Crystal	Space group	System	Method	Remark	Result
Ba₄SeTe₃	Cmmm, No. 65	point defect V_Ba× (next to 2 Se and 4 Te), 32 atoms/cell	vdW-DF2	doubtful: the moment doesn't fit the electron count, so bands are partly filled on this k-mesh	calculated widest gap near the Fermi level 2.175 eV; calculated gap between filled and empty levels 0.000 eV
Ba2GeO2S2	P21/m	(010) surface, 12.2 Å film	N12	doubtful: it includes the strain energy of another functional's geometry	surface energy 0.38 J/m²
Cu2GeTe3	Cm	Zn substituting for Ge, 1 in 5	GGA-PBEsol	-	substitution energy -0.69 eV
RhPd₅	Cmmm, No. 65	(010) surface plane, 17.4 Å thick	HSE	-	density of states within about 0.2 eV of the Fermi level 1.034 states/eV per atom
ScZr₃Cu₄	P4/mmm, No. 123	(110) surface plane, 6.8 Å thick	r2SCAN+SOC	doubtful: it includes the strain energy of another functional's geometry	surface energy 1.62 J/m²
LaY2AlC	P2/m	Zr substituting for La, 1 in 6	mBEEF	doubtful: it includes the strain energy of another functional's geometry	substitution energy -0.52 eV
KNa₂Cu₃P₂	R-3m, No. 166	point defect Mg_Na, substituted fraction x = 1/8	HSE	doubtful: it includes the strain energy of another functional's geometry	substitution energy 1.08 eV
Nb₅Se₄	I4/m, No. 87	(101) surface plane, 9.7 Å thick	HSEsol	doubtful: it includes the strain energy of another functional's geometry	surface energy 1.58 J/m²
Ga₂AlP₃	C2, No. 5	-	r²SCAN	-	lattice constant a 12.20 Å; lattice constant b 5.458 Å; lattice constant c 7.718 Å; density 3.532 g/cm³; mean distance to the nearest neighbour 2.362 Å; β of the conventional cell 108.4 °
BaCuBiTe₃	P-1, No. 2	point defect Cu_Bi×, 36-atom supercell, elemental reference states	rMS-RPBEl	doubtful: it includes the strain energy of another functional's geometry	defect formation energy 1.17 eV
Hf2CoN2	I4/mmm	-	HSE	doubtful: it includes the strain energy of another functional's geometry	energy of formation -1.41 eV per atom
RuIr₅	P4/mmm, No. 123	(110) surface plane, 5.7 Å thick	mBEEF	doubtful: it includes the strain energy of another functional's geometry	surface energy 3.27 J/m²
Cr₈Ru	I4/mmm, No. 139	-	vdW-DF3-opt2	-	density of states within about 0.4 eV of the Fermi level 1.002 states/eV per atom
Cd4FeOTe4	I-4	-	r²SCAN	-	largest spin moment on one atom 3.376 μB
IrAg₂Zn₈	Immm, No. 71	-	PET-MAD-S 1.6 (machine-learned potential)	without LO-TO splitting	top optical phonon 221 cm⁻¹
CsSrBiBr6	P312	(11-20) surface, 15.3 Å film	HISS	-	calculated smallest direct gap 4.229 eV
UPt₃	P6₃/mmc, No. 194	(0001) surface plane, 7.4 Å thick	SevenNet-0 (machine-learned potential)	-	surface energy 0.79 J/m²
Au2Sn3	P63/mmc	(0001) surface, 6.6 Å film	SG4	-	surface energy 0.65 J/m²
Zr3Au2In	P4/mmm	-	MS-B86bl	-	density of states within about 0.4 eV of the Fermi level 0.879 states/eV per atom
Sc₂N	I4₁/amd, No. 141	(001) surface plane, 9.5 Å thick	DFT-LDA	doubtful: it includes the strain energy of another functional's geometry	surface energy 1.56 J/m²
TiTa₂Mo₆	P-31m, No. 162	-	BEEF-vdW	doubtful: it includes the strain energy of another functional's geometry	energy of formation -0.11 eV per atom
MgHf4Zn	P4/mmm	-	r2SCAN+rVV10	-	calculated band gap 0.00 eV
Rb₂CdCl₂Br₂	I4/mmm, No. 139	point defect V_Br×, 35-atom supercell, elemental reference states	MACE-MPA-0 (machine-learned potential)	-	defect formation energy 1.91 eV
CuGa₂AsTe₂	I-4m2, No. 119	(100) surface plane, 4.2 Å thick	HSE	-	calculated band gap 1.06 eV
TiVRuSi₂	Pmc2₁, No. 26	-	r²SCAN	-	volume 13.9 Å³ per atom
Cd2HgS2Te	I-4m2	Zn substituting for Cd, 1 in 10	PBE0	-	calculated widest gap near the Fermi level 1.613 eV; calculated gap between filled and empty levels 1.613 eV
magnesium selenate	Pnma, No. 62	point defect Ba_Mg, substituted fraction x = 1/8	HSE	-	calculated widest gap near the Fermi level 5.641 eV; calculated gap between filled and empty levels 5.641 eV
La₂NiGa₆	Fm-3m, No. 225	-	PET-OMat-S (machine-learned potential)	-	volume 20.0 Å³ per atom
Ga₃Al₅N₇P	P3m1, No. 156	point defect Er_Al (site 2 of 5), substituted fraction x = 1/15	GGA-PBEsol	-	substitution energy 0.20 eV
Ti9Ta2Pd16	Cm	close pair	HSE	doubtful: it includes the strain energy of another functional's geometry	interaction energy of the pair (negative for attraction) -0.553 eV
BaAgZn2	R-3m	(11-20) surface, 4.5 Å film	r²SCAN	-	work function 2.88 eV
Ba₃Se₂Po	P-3m1, No. 164	(10-10) surface plane, 4.1 Å thick	r²SCAN	-	surface energy 0.64 J/m²